Computed values

formula; system; theory; remark; C_Q(⁶⁷Zn) [MHz]
low-density amorphous InGaZnO4 (5.53 g/cm³); "Zn atom (bonded to 4 O; 2.50 Å from the defect) at an O vacancy (charge 0; the missing O was bonded to 1 Ga and 2 Zn; nearest metals Zn at 1.7 Å, Ga at 1.9 Å, Zn at 2.5 Å, Zn at 3.3 Å and Ga at 3.8 Å)"; HSE06 on r2SCAN geometries; "such values missed their lab check; a learned potential made the glass; it may ionize in a larger cell"; -33.0